compound; symmetry; functional; remark; heat of formation [eV per atom]; expt.
ZnSnTe2; No. 187; PET-MAD-S 1.6 (machine-learned potential); doubtful: it includes the strain energy of another functional's geometry; -0.3; -
SnSi4C5; R3m; PBE+D3(BJ); doubtful: it includes the strain energy of another functional's geometry; 0.0; -
CdSnS2; No. 99; rev-vdW-DF2; -; -0.4; -
Ta2ZrTi2Si5; No. 160; r²SCAN+D3(BJ)-ATM; -; -0.4; -
ordered WGe0.5Si1.5; No. 38; PW91; -; -0.2; -
Ta5Hf3Si8; No. 6; DFT-PBE; -; -0.5; -
Ir3CeB2; No. 191; MACE-MPA-0 (machine-learned potential); -; -0.7; -
Li3PSeS3; No. 38; DFT (LDA); doubtful: it includes the strain energy of another functional's geometry; -1.0; -
AlInY6N8; No. 12; DFT-r2SCAN; -; -1.6; -
NiPd5Te6; No. 164; DFT-PBE; -; -0.3; -
wurtzite aluminium antimonide; -; PET-MAD-S 1.6 (machine-learned potential); -; -0.3; AlSb (F-43m): formation enthalpy -50.2 kJ/mol
SrScB4C4; P4/m; PET-OMAD-S (machine-learned potential); -; -0.3; -
Ru3MoTi2Si3; No. 38; BLYP; -; -0.5; -
ordered Sn0.875Ge0.125O; No. 8; DFT-r2SCAN; doubtful: it includes the strain energy of another functional's geometry; -1.2; -
SnHg4Se4Te; No. 160; MACE-MPA-0 (machine-learned potential); doubtful: it includes the strain energy of another functional's geometry; -0.1; -
NbTi3Si2Ge2; No. 47; PET-OMAD-S (machine-learned potential); -; -0.5; -